Calculated properties

Task: estimate the MACE-MPA-0 (machine-learned potential) result for the Pt2NiTe3 (0 0 1) surface in No. 12 (7.6 Å thick film).
Answer: E_surf 0.53 J/m^2

Task: estimate the PBEsol result for the Co6Cu (11-20) surface in No. 166 (4.9 Å thick film).
Answer: E_surf 2.75 J/m^2

Q: What does PBEsol give for a neutral vacancy on the N sublattice (V_N) (next to 4 Al and 2 Ga) in ordered Al0.75Ga0.25N in No. 221 (32-atom supercell)?
A: The mean radial shift ⟨Δr⟩ of the defect's first neighbours (negative if inward) is 0.004 Å and the largest host-atom relaxation distance is 0.151 Å.

Q: What does MS2 give for a vanadium dopant on a Zr site (site 5 of 6) in ordered Zr3Co2Ge0.5Si2.5 in No. 8 (with 16.7% vanadium)?
A: The N(E) within ~0.4 eV of EF is 0.665 states/eV per atom.

Q: What does LAK give for a (11-20) slab of NaBiS2 (approx. thickness: 8 Å, orientation: {110} (parent cubic basis))?
A: The ionization potential is 4.98 eV.

Task: estimate the PBEsol result for a neutral In-on-P antisite (next to 3 Al and 1 In) in In3AlP2Sb2 in R3m (32-atom cell).
Answer: mean radial shift ⟨Δr⟩ of the defect's first neighbours (negative if inward) 0.096 Å and largest host-atom relaxation distance 0.207 Å

Q: What does PBEsol give for HfWTe8 in No. 89?
A: The N(E) within ~0.2 eV of EF is 0.277 states/eV per atom, the Voigt–Reuss–Hill shear modulus is 22.26 GPa, the Hill-averaged Young's modulus is 56.13 GPa, the elastic constant C11 is 89.23 GPa, the elastic constant C12 is 19.41 GPa and the elastic constant C13 is 13.19 GPa.

Q: What does PBE give for an isolated sheet of TiMoTe3Se?
A: The N(E) within ~0.4 eV of EF is 0.645 states/eV per atom and the mixing enthalpy ΔH_mix with respect to TiMoSe4 and TiMoTe4 in the same 2D structure is 7.076 meV per atom.